Calculated properties

SiC in P63mc, Ge on C's site at the stacking fault (4,1) on (0001), 4H polytype, Zhdanov numbers counted towards the Si face, charge 0, relative to its hexagonal site in the bulk / PBEsol on rescaled r2SCAN geometries (VASP) (remark: not checked against measurements) / relative energy of the site in a cubic-stacked layer 0.3 Å from the fault centre towards the anion-terminated face 0.023 eV / site energy ΔE in a cubic stacking environment, 2.2 Å from the centre of the planar defect towards the cation-terminated face -0.002 eV / site energy at 4.7 Å from the fault center toward the cation face (hexagonal stacking) -0.020 eV
germanium in P6_3/mmc, substitutional boron atom occupying the germanium site at the (0001) stacking fault of type I3 (T2), defect charge -1, its bulk site taken as zero / r2SCAN (VASP) (remark: not checked against measurements) / E_seg (hexagonal stacking, 1.2 Å from the fault midplane) -0.012 eV / site energy ΔE in a cubic (ABC) stacking environment, 2.1 Å from the central plane of the planar defect -0.061 eV / site energy ΔE in a cubic (ABC) stacking environment, 4.5 Å from the central plane of the planar defect -0.063 eV / E_seg (hexagonal stacking, 5.3 Å from the fault midplane) -0.013 eV / E_seg (hexagonal stacking, 11.1 Å from the fault midplane) 0.001 eV
GaAs in F-43m, Al on Ga's site at the extrinsic stacking fault on (111), charge 0, relative to its site in the bulk / PBEsol on rescaled r2SCAN geometries (VASP) (remark: not checked against measurements) / relative energy of the site in a cubic-stacked layer 1.2 Å from the fault centre towards the anion-terminated face -0.013 eV / site energy at 2.0 Å from the fault center toward the cation face (hexagonal stacking) -0.002 eV
Si in P63/mmc, interstitial He at the I3 (T2) stacking fault on (0001), charge 0, relative to its lowest site in the bulk / PBEsol on rescaled r2SCAN geometries (VASP) (remark: not checked against measurements) / site energy ΔE for 6-fold Si coordination, 0.0 Å from the central plane of the planar defect -0.003 eV